Simulation summary

Crystal & Space group & Case & Functional & Remark & Result & observed \\
\hline
MgCaO₂ & R-3m & (10-10) surface, thickness t = 5.5 Å & DFT (PBEsol) & - & CBM depth below vacuum 2.28 eV & - \\
RuIr₂NiAl₄ & R-3m & (10-10) surface, thickness t = 3.6 Å & DFT (PBEsol) & - & γ_surf 2.62 J m⁻² & - \\
CuSnO₂ & P4mm & 2D form, 1 monolayer & PBE+D3(BJ) & - & mean nearest-neighbour distance 2.023 Å; height difference Δz between the highest and lowest atoms 1.567 Å; lattice parameter a 3.821 Å & - \\
HfWFe4 & P63mc & - & DFT (PBEsol) & doubtful & magnetization M 0.17 μB/atom & - \\
defect chalcopyrite cadmium indium selenide & - & - & DFT (PBE) & - & theoretical VBM–CBM gap 0.95 eV & band gap = 1.3 eV (β, indirect, absorption edge) \\
HfPtS₄ & P2/m & - & PBE0@PBE & - & theoretical smallest valence-to-conduction band gap at the same k-point 2.437 eV & - \\
PdAu₃ & - & thin (111)-oriented layer, around 9 angstroms thick, outermost gold swapped out for cadmium & DFT-LDA & doubtful & average DOS within approximately ±0.2 eV of the Fermi level 0.402 states/eV per atom & - \\
Li₂BiNbO₆ & R-3 & (11-20) surface, thickness t = 10.5 Å & DFT (PBE) & - & E_vac − E_VBM 7.12 eV & - \\
monoclinic GaAlO₃ & - & (1 0 0) surface, thickness t = 11.8 Å & vdW-DF & - & CBM depth below vacuum 3.94 eV & - \\
Ga2AlAs3 & Imm2 & (010) surface, 6.0 Å film & PBE+D3(BJ) & - & CBM depth below vacuum 4.93 eV & - \\
ordered InP₀.₅Sb₀.₅ & R3m & - & PW91 & doubtful & average DOS within approximately ±0.2 eV of the Fermi level 0.056 states/eV per atom & - \\
Zr2Co6Cu6P7 & Pm & - & DFT-LDA & - & average DOS within approximately ±0.4 eV of the Fermi level 0.580 states/eV per atom; spin polarisation near the Fermi level -0.88 %; highest spin magnetic moment among all atomic sites 0.321 μ_B & - \\